[MACE-MPA-0 (machine-learned potential)] B2 YAu in No. 221: aggregate compressional wave velocity V_P = 3.541 km s⁻¹, polycrystalline transverse sound velocity = 1.807 km s⁻¹, Θ_D (elastic) = 210.4 K
[PBEsol] B1 magnesium monosulfide, +2% biaxial strain in the (001) plane: mass density = 2.615 g cm⁻³, avg. NN distance r_NN = 2.564 Å, min. S–1NN distance = 2.564 Å, maximum distance from S to its first-shell neighbors = 2.642 Å, lattice strain perpendicular to the (001) planes = -1.015 %; vs experiment: unstrained MgS (cubic, Fm-3m): density 2.68 g/cm³ (theoretical density)
[PET-OMAD-S (machine-learned potential)] MgZn3O4 in I-42m, -1.5% biaxial strain in the (001) plane: strain energy E_s = 1.750 meV per atom, mean in-plane stress σ_∥ (positive = tensile) = -1.610 GPa
[PBE] Pt3IrSi4 in No. 6: ΔH_f = -0.7 eV per atom
[HSE06@PBE] Mg6SnZnSe8 in C2/m, -1% biaxial strain in the (001) plane: calculated bandgap = 0.8 eV
[LDA] 4H-carborundum in No. 186, +1.5% biaxial strain in the (0001) plane: electron effective mass m* = 0.35 m₀; vs experiment: unstrained SiC (4H, P63mc): electron mass 0.36 m_e (conductivity)
[r²SCAN] Pb2AlTaO6 in P4/mmm, -1% biaxial strain in the (001) plane: direction-averaged hole mass m_h (harmonic mean) = 0.530 m₀, strain energy E_s = 3.363 meV per atom, mean in-plane stress σ_∥ (positive = tensile) = -4.047 GPa
[PBE] Sn2GeSe3 in No. 164, -1.5% biaxial strain in the (0001) plane: strain energy E_s = 3.198 meV per atom, mean in-plane stress σ_∥ (positive = tensile) = -1.287 GPa
[revPBE] ReTiSe4 in No. 187: calculated bandgap = 0.0 eV
[PBE] LuB4 (lutetium tetraboride) in No. 127 (remark: doubtful: it includes the strain energy of another functional's geometry): ΔH_f = -0.5 eV per atom
[PBEsol] AlSc2N3 in No. 164: C33 = 482.8 GPa, C44 = 146.5 GPa, Poisson's ratio (Hill) = 0.217, aggregate compressional wave velocity V_P = 10.05 km s⁻¹, polycrystalline transverse sound velocity = 6.042 km s⁻¹, Θ_D (elastic) = 916.3 K
[r²SCAN] AgMo in No. 166 (remark: doubtful: it includes the strain energy of another functional's geometry): ΔH_f = 0.6 eV per atom
[PET-MAD-S 1.6 (machine-learned potential)] Ba3WS6 in Fm-3m (remark: without LO-TO splitting): maximum zone-center phonon frequency (no LO-TO splitting) = 462 cm-1
[PBEsol] GaCu6Ge in No. 25: ΔH_f = -0.1 eV per atom
[PBEsol] InTl2GaSe4 in P2/m, +1.5% biaxial strain in the (001) plane: lattice parameter along the a axis = 6.915 Å, b-axis length = 3.970 Å, c-axis length = 7.403 Å, mass density = 7.428 g cm⁻³, avg. NN distance r_NN = 2.809 Å, min. In–1NN distance = 2.764 Å
[PBEsol] Sn2CuAgNi4 in No. 123, +1% uniaxial strain along [100], other dimensions held: calculated bandgap = 0.0 eV